1. OH-terminated amorphous SiO₂ (4.1 OH nm⁻²), reaction OH* + Hthd → thd* + H2O (Hthd = 2,2,6,6-tetramethyl-3,5-heptanedione (enol)), 1.45 nm² cell, gas at 10 Pa: transition-state theory on ωB97M-V//r2SCAN+rVV10 (remark: not checked against measurements; one patch of a glass that a learned potential made; the slab has a lower form) Arrhenius activation energy of desorption of the gaseous product (250 °C) 0.29 eV, log10 of the rate constant of desorption of the gaseous product in s⁻¹ (250 °C) 12.8